First-principles data

formula & symmetry & method & result \\
\hline
Mg2Pt2Al & Immm, #71 & DFT-r2SCAN & electrons per atom (filled shells, Pt 5d) 9.3; band centre from the Fermi level (filled shells, Pt 5d) -3.85 eV; electrons per atom (filled shells, Al 3p) 2.6; band centre from the Fermi level (filled shells, Al 3p) -3.90 eV \\
Zr2MnGa2 & P4/mbm, #127 & DFT-r2SCAN & electrons per atom (filled shells, Zr 4d) 3.1; band centre from the Fermi level (filled shells, Zr 4d) -1.84 eV; electrons per atom (filled shells, Mn 3d) 5.4; band centre from the Fermi level (filled shells, Mn 3d) -3.15 eV; electrons per atom (filled shells, Ga 4s) 1.1; band centre from the Fermi level (filled shells, Ga 4s) -6.87 eV \\
beta′-As2Te3 & - & r2SCAN+rVV10 & electrons per atom (filled shells, As 4s) 1.9; band centre from the valence band top (filled shells, As 4s) -10.80 eV; electrons per atom (filled shells, As 4p) 3.0; band centre from the valence band top (filled shells, As 4p) -4.20 eV; electrons per atom (filled shells, Te 5s) 1.9; band centre from the valence band top (filled shells, Te 5s) -11.16 eV \\
C14H10CuN6O4 & Cc, #9 & r2SCAN+rVV10 & electrons per atom (filled shells, Cu 3d) 9.2; band centre from the valence band top (filled shells, Cu 3d) -2.39 eV; electrons per atom (filled shells, C 2p) 2.6; band centre from the valence band top (filled shells, C 2p) -5.47 eV; electrons per atom (filled shells, O 2p) 4.7; band centre from the valence band top (filled shells, O 2p) -4.50 eV \\
YPd2Zn4 & P42/mnm, #136 & DFT-r2SCAN & electrons per atom (filled shells, Y 4d) 2.3; band centre from the Fermi level (filled shells, Y 4d) -2.65 eV; electrons per atom (filled shells, Pd 4d) 9.5; band centre from the Fermi level (filled shells, Pd 4d) -3.47 eV; electrons per atom (filled shells, Zn 3d) 10; band centre from the Fermi level (filled shells, Zn 3d) -7.50 eV \\
Zr6As2O & C2/m, #12 & DFT-r2SCAN & electrons per atom (filled shells, Zr 4d) 3.0; band centre from the Fermi level (filled shells, Zr 4d) -1.92 eV; electrons per atom (filled shells, As 4s) 1.5; band centre from the Fermi level (filled shells, As 4s) -11.98 eV; electrons per atom (filled shells, As 4p) 3.7; band centre from the Fermi level (filled shells, As 4p) -4.15 eV \\
K3Eu(PO4)2 & P21/m, #11 & DFT-r2SCAN & electrons per atom (filled shells, K 3p) 6.0; band centre from the valence band top (filled shells, K 3p) -11.48 eV; electrons per atom (filled shells, Eu 5d) 1.2; band centre from the valence band top (filled shells, Eu 5d) -3.45 eV; electrons per atom (filled shells, Eu 4f) 6.2; band centre from the valence band top (filled shells, Eu 4f) -0.98 eV \\
BaPd4SbAs2 & P4/mmm, #123 & DFT-r2SCAN & electrons per atom (filled shells, Ba 5p) 6.0; band centre from the Fermi level (filled shells, Ba 5p) -13.28 eV; electrons per atom (filled shells, Pd 4d) 9.4; band centre from the Fermi level (filled shells, Pd 4d) -3.11 eV; electrons per atom (filled shells, Sb 5s) 1.6; band centre from the Fermi level (filled shells, Sb 5s) -10.19 eV \\
NiPd8Ag2 & C2/m, #12 & DFT-r2SCAN & electrons per atom (filled shells, Ni 3d) 8.5; band centre from the Fermi level (filled shells, Ni 3d) -2.46 eV; electrons per atom (filled shells, Pd 4d) 9.3; band centre from the Fermi level (filled shells, Pd 4d) -2.42 eV; electrons per atom (filled shells, Ag 4d) 9.8; band centre from the Fermi level (filled shells, Ag 4d) -4.29 eV \\
CuTeBr & P21/c & r2SCAN+rVV10 & electrons per atom (filled shells, Br 4p) 5.5; band centre from the valence band top (filled shells, Br 4p) -2.39 eV \\
Sr2Ca3Ga4 & P21/c, #14 & DFT-r2SCAN & electrons per atom (filled shells, Ga 4s) 1.5; band centre from the Fermi level (filled shells, Ga 4s) -5.86 eV; electrons per atom (filled shells, Ga 4p) 3.0; band centre from the Fermi level (filled shells, Ga 4p) -1.29 eV \\
YScIrAg & F-43m, #216 & DFT-r2SCAN & electrons per atom (filled shells, Y 4d) 2.3; band centre from the Fermi level (filled shells, Y 4d) -2.61 eV; electrons per atom (filled shells, Sc 3d) 1.8; band centre from the Fermi level (filled shells, Sc 3d) -2.18 eV; electrons per atom (filled shells, Ir 5d) 8.1; band centre from the Fermi level (filled shells, Ir 5d) -2.61 eV \\
SrRu2GeN & Cmcm, #63 & DFT-r2SCAN & electrons per atom (filled shells, N 2p) 4.0; band centre from the Fermi level (filled shells, N 2p) -5.29 eV \\
Sr6RhAu2N & P21/c, #14 & DFT-r2SCAN & electrons per atom (filled shells, Rh 4d) 9.2; band centre from the Fermi level (filled shells, Rh 4d) -1.44 eV; electrons per atom (filled shells, Au 5d) 9.9; band centre from the Fermi level (filled shells, Au 5d) -4.63 eV; electrons per atom (filled shells, N 2p) 4.8; band centre from the Fermi level (filled shells, N 2p) -1.82 eV \\
Mo2Pd5Pt5 & C2/m, #12 & DFT-r2SCAN & electrons per atom (filled shells, Mo 4d) 5.0; band centre from the Fermi level (filled shells, Mo 4d) -3.46 eV; electrons per atom (filled shells, Pd 4d) 9.2; band centre from the Fermi level (filled shells, Pd 4d) -3.19 eV; electrons per atom (filled shells, Pt 5d) 8.9; band centre from the Fermi level (filled shells, Pt 5d) -3.78 eV \\
calcite-type SrCO3 & R-3c & DFT-r2SCAN & electrons per atom (filled shells, C 2p) 1.4; band centre from the valence band top (filled shells, C 2p) -5.79 eV; electrons per atom (filled shells, O 2p) 4.9; band centre from the valence band top (filled shells, O 2p) -2.94 eV \\
Li3Ga(BO3)2 & P-1, #2 & DFT-r2SCAN & electrons per atom (filled shells, Ga 4s) 0.5; band centre from the valence band top (filled shells, Ga 4s) -6.50 eV; electrons per atom (filled shells, Ga 4p) 0.8; band centre from the valence band top (filled shells, Ga 4p) -4.23 eV; electrons per atom (filled shells, B 2p) 1.0; band centre from the valence band top (filled shells, B 2p) -4.17 eV \\
SrCa2TeO6 & R-3, #148 & DFT-r2SCAN & electrons per atom (filled shells, Te 5s) 0.7; band centre from the valence band top (filled shells, Te 5s) -8.49 eV; electrons per atom (filled shells, Te 5p) 1.2; band centre from the valence band top (filled shells, Te 5p) -4.58 eV; electrons per atom (filled shells, O 2p) 5.2; band centre from the valence band top (filled shells, O 2p) -1.66 eV \\
GaCrTi3Se8 & R3m & DFT-r2SCAN & electrons per atom (filled shells, Ga 4s) 1.1; band centre from the valence band top (filled shells, Ga 4s) -7.87 eV; electrons per atom (filled shells, Ga 4p) 1.7; electrons per atom (filled shells, Cr 3d) 4.7; band centre from the valence band top (filled shells, Cr 3d) -2.66 eV; electrons per atom (filled shells, Ti 3d) 2.7 \\
Sr2NdCu2GaO7 & Ima2, #46 & r2SCAN+U & electrons per atom (filled shells, Nd 5d) 1.3; band centre from the valence band top (filled shells, Nd 5d) -3.15 eV; electrons per atom (filled shells, Cu 3d) 9.2; band centre from the valence band top (filled shells, Cu 3d) -3.70 eV; electrons per atom (filled shells, Ga 4s) 0.5; band centre from the valence band top (filled shells, Ga 4s) -5.55 eV \\
BaRhIr2Ga4 & R-3m, #166 & DFT-r2SCAN & electrons per atom (filled shells, Ba 5p) 5.9; band centre from the Fermi level (filled shells, Ba 5p) -13.59 eV; electrons per atom (filled shells, Rh 4d) 8.4; band centre from the Fermi level (filled shells, Rh 4d) -2.86 eV; electrons per atom (filled shells, Ir 5d) 8.1; band centre from the Fermi level (filled shells, Ir 5d) -2.70 eV \\
La3AgSn2 & Pnma, #62 & DFT-r2SCAN & electrons per atom (filled shells, Sn 5s) 1.4; band centre from the Fermi level (filled shells, Sn 5s) -7.24 eV; electrons per atom (filled shells, Sn 5p) 3.1; band centre from the Fermi level (filled shells, Sn 5p) -1.70 eV \\
Pt3In2Ga2 & C2/m, #12 & DFT-r2SCAN & electrons per atom (filled shells, Ga 4s) 1.1; band centre from the Fermi level (filled shells, Ga 4s) -6.97 eV; electrons per atom (filled shells, Ga 4p) 2.0; band centre from the Fermi level (filled shells, Ga 4p) -4.49 eV \\
TlInGe2Cl8 & P-1, #2 & r2SCAN+rVV10 & electrons per atom (filled shells, Tl 6s) 1.9; band centre from the valence band top (filled shells, Tl 6s) -3.08 eV; electrons per atom (filled shells, Tl 6p) 0.8; electrons per atom (filled shells, In 5s) 0.9; band centre from the valence band top (filled shells, In 5s) -6.53 eV; electrons per atom (filled shells, In 5p) 1.4 \\
Ca8Pt2Au & Cm, #8 & DFT-r2SCAN & electrons per atom (filled shells, Pt 5d) 9.5; band centre from the Fermi level (filled shells, Pt 5d) -3.16 eV; electrons per atom (filled shells, Au 5d) 9.9; band centre from the Fermi level (filled shells, Au 5d) -4.76 eV \\
Cu2MnCr3S8 & Pmna, #53 & DFT-r2SCAN & electrons per atom (filled shells, S 3p) 4.7; band centre from the Fermi level (filled shells, S 3p) -3.50 eV \\
Rh2ZrGa & Fm-3m & DFT-r2SCAN & electrons per atom (filled shells, Rh 4d) 8.3; band centre from the Fermi level (filled shells, Rh 4d) -3.28 eV; electrons per atom (filled shells, Zr 4d) 2.9; band centre from the Fermi level (filled shells, Zr 4d) -3.56 eV; electrons per atom (filled shells, Ga 4s) 1.1; band centre from the Fermi level (filled shells, Ga 4s) -7.66 eV \\
MnRhVSe4 & P1, #1 & DFT-r2SCAN & electrons per atom (filled shells, Se 4p) 4.6; band centre from the valence band top (filled shells, Se 4p) -3.53 eV \\
C9H13ClN2O2 & P-1, #2 & r2SCAN+rVV10 & electrons per atom (filled shells, C 2p) 2.6; band centre from the valence band top (filled shells, C 2p) -5.43 eV; electrons per atom (filled shells, H 1s) 0.5; band centre from the valence band top (filled shells, H 1s) -7.01 eV; electrons per atom (filled shells, O 2p) 5.0; band centre from the valence band top (filled shells, O 2p) -5.01 eV \\
Bi2FeF8 & C2/m, #12 & r2SCAN+U+rVV10 & electrons per atom (filled shells, F 2p) 5.6; band centre from the valence band top (filled shells, F 2p) -4.65 eV \\
Tl2SrUF8 & Pmmm, #47 & r2SCAN+U & electrons per atom (filled shells, U 5f) 2.6; band centre from the valence band top (filled shells, U 5f) -1.09 eV; electrons per atom (filled shells, F 2p) 5.6; band centre from the valence band top (filled shells, F 2p) -4.30 eV \\
C10H8Br2Cl2CuN2 & P21/c, #14 & r2SCAN+rVV10 & electrons per atom (filled shells, N 2p) 3.5; band centre from the valence band top (filled shells, N 2p) -5.32 eV; electrons per atom (filled shells, H 1s) 0.7; band centre from the valence band top (filled shells, H 1s) -6.46 eV; electrons per atom (filled shells, Cu 3d) 9.3; band centre from the valence band top (filled shells, Cu 3d) -2.12 eV \\